Computed values

rhombohedral Al3Ga4PAs6 [#160], -1.5% uniaxial strain along [0001] by GGA-PBEsol => minimum optical phonon frequency ω_min at the Γ point (imaginary modes negative) 36.08 cm^-1
cubic IrNaK2H6 [#225], -1.6% biaxial strain in the (110) plane by r²SCAN => minimum optical phonon frequency ω_min at the Γ point (imaginary modes negative) 129.7 cm^-1, average ε∞ 3.239, polarization-averaged long-wavelength refractive index 1.800
rhombohedral Cu2SrGe [#166] by GGA-PBEsol => minimum optical phonon frequency ω_min at the Γ point (imaginary modes negative) 60.41 cm^-1, phonon contribution to the basal-plane electrical resistivity at 300 K 16.03 μΩ·cm, ρph(300 K) along c 45.45 μΩ·cm, EPC constant λ 0.472, mean free path of electrons at 300 K 7.867 nm
rhombohedral ZnYPO [#166] by r²SCAN => minimum optical phonon frequency ω_min at the Γ point (imaginary modes negative) 85.89 cm^-1, orientation-averaged phonon thermal conductivity at 300 K 8.511 W/(m·K), lattice contribution to the thermal conductivity normal to the c axis at 300 K 9.698 W/(m·K), κph ∥ c at 300 K 6.138 W/(m·K), direction-averaged lattice contribution to the thermal conductivity at 300 K with every element isotopically pure 8.700 W/(m·K)
orthorhombic Nb2ZrSi6 [#21] by GGA-PBEsol => minimum optical phonon frequency ω_min at the Γ point (imaginary modes negative) 122.3 cm^-1, EPC constant λ 0.232, mean free path of electrons at 300 K 16.40 nm
tetragonal RhTa2Si2 [#127] by GGA-PBEsol => minimum optical phonon frequency ω_min at the Γ point (imaginary modes negative) 92.65 cm^-1, phonon contribution to the basal-plane electrical resistivity at 300 K 84.91 μΩ·cm, ρph(300 K) along c 80.93 μΩ·cm, EPC constant λ 0.561, mean free path of electrons at 300 K 2.586 nm
tetragonal ordered Mg0.2Cd0.8Te [#119], -3% biaxial strain in the (001) plane, other dimensions held by HSE => minimum optical phonon frequency ω_min at the Γ point (imaginary modes negative) 27.85 cm^-1
TiNb2MoN4 [Pmm2] by PET-OMAD-S (machine-learned potential) => minimum optical phonon frequency ω_min at the Γ point (imaginary modes negative) 184.8 cm^-1
Ti2NiSi [P4/mmm] by GGA-PBEsol => minimum optical phonon frequency ω_min at the Γ point (imaginary modes negative) 159.9 cm^-1
monoclinic AlSc2N3 [#12], +1.5% shear strain between [010] and [100] by HSE => minimum optical phonon frequency ω_min at the Γ point (imaginary modes negative) 101.7 cm^-1
orthorhombic GaMn [#63] by HSE => minimum optical phonon frequency ω_min at the Γ point (imaginary modes negative) 71.89 cm^-1
Ga2PAs [P3m1] by r²SCAN => minimum optical phonon frequency ω_min at the Γ point (imaginary modes negative) 43.28 cm^-1
orthorhombic In4NP2As [#38] by r²SCAN => minimum optical phonon frequency ω_min at the Γ point (imaginary modes negative) 42.45 cm^-1
trigonal Ti2HfTe6 [#162], -1% biaxial strain in the (0001) plane by r2SCAN+D3(BJ) => minimum optical phonon frequency ω_min at the Γ point (imaginary modes negative) 70.58 cm^-1
tetragonal AuTiZr2 [#123], +0.8% biaxial strain in the (100) plane by r²SCAN => minimum optical phonon frequency ω_min at the Γ point (imaginary modes negative) 86.18 cm^-1
rhombohedral ordered In0.2Al0.8P [#160] by PET-OMAD-S (machine-learned potential) => minimum optical phonon frequency ω_min at the Γ point (imaginary modes negative) 47.86 cm^-1, orientation-averaged phonon thermal conductivity at 300 K 29.65 W/(m·K), lattice contribution to the thermal conductivity normal to the c axis at 300 K 37.93 W/(m·K), direction-averaged lattice contribution to the thermal conductivity at 300 K with every element isotopically pure 29.69 W/(m·K)
Ca4Cu3AuGa2 [Cm] by PET-MAD-S 1.6 (machine-learned potential) => minimum optical phonon frequency ω_min at the Γ point (imaginary modes negative) 61.12 cm^-1
Sr3PbO4 [Amm2] by r²SCAN => minimum optical phonon frequency ω_min at the Γ point (imaginary modes negative) -137.3 cm^-1, average ε∞ 4.848, polarization-averaged long-wavelength refractive index 2.202
monoclinic Y3LaSb2Se2 [#6], -1.5% biaxial strain in the (100) plane, other dimensions held by PET-OMAD-S (machine-learned potential) => minimum optical phonon frequency ω_min at the Γ point (imaginary modes negative) 53.36 cm^-1
CaAg2SiS4 [I222] by GGA-PBEsol => minimum optical phonon frequency ω_min at the Γ point (imaginary modes negative) 52.54 cm^-1
orthorhombic VTa5 [#65], +2.25% biaxial strain in the (010) plane by SevenNet-l3i5 (machine-learned potential) => minimum optical phonon frequency ω_min at the Γ point (imaginary modes negative) 70.96 cm^-1
hexagonal CoRh2Mo3 [#187] by HSE (remark: doubtful: the run may have ended in a false, metastable or unconverged electronic or spin state) => minimum optical phonon frequency ω_min at the Γ point (imaginary modes negative) -438.0 cm^-1
hexagonal BaKSb [#194] by r²SCAN => minimum optical phonon frequency ω_min at the Γ point (imaginary modes negative) 61.30 cm^-1, orientation-averaged phonon thermal conductivity at 300 K 1.151 W/(m·K), lattice contribution to the thermal conductivity normal to the c axis at 300 K 1.053 W/(m·K), κph ∥ c at 300 K 1.346 W/(m·K), direction-averaged lattice contribution to the thermal conductivity at 300 K with every element isotopically pure 1.155 W/(m·K)
rhombohedral AlGa4N2P3 [#160] by r²SCAN => minimum optical phonon frequency ω_min at the Γ point (imaginary modes negative) 64.27 cm^-1